First-principles data

Task: estimate the r²SCAN result for Sr$_4$IrZn$_3$ in Pm, #6.
Answer: magnetic moment per atom 0.00 μ_B/atom

Q: What does r²SCAN give for Zn17FeW18N36 in C2/m?
A: The magnetic moment per atom is 0.00 μ_B/atom.

Task: estimate the r²SCAN result for Sc$_3$Hf$_2$Si$_4$ in P4$_1$2$_1$2, #92.
Answer: magnetic moment per atom 0.00 μ_B/atom

Task: estimate the r2SCAN+U result for SnW12Mo11O48 in Cmmm.
Answer: magnetic moment per atom 0.64 μ_B/atom

Task: estimate the r²SCAN result for La$_5$Sb$_3$ in P6$_3$/mcm, #193 (remark: the magnetic order is undecided).
Answer: magnetic moment per atom 0.22 μ_B/atom

Task: estimate the r²SCAN result for Ba$_2$ThS$_4$ in I$\bar{4}$2d, #122.
Answer: magnetic moment per atom 0.00 μ_B/atom

Task: estimate the r²SCAN result for Al$_2$Te$_2$Se in Imm2, #44.
Answer: magnetic moment per atom 0.00 μ_B/atom

Task: estimate the r²SCAN result for In$_{32}$RhS$_{31}$ in P1, #1 (remark: the magnetic order is undecided).
Answer: magnetic moment per atom 0.02 μ_B/atom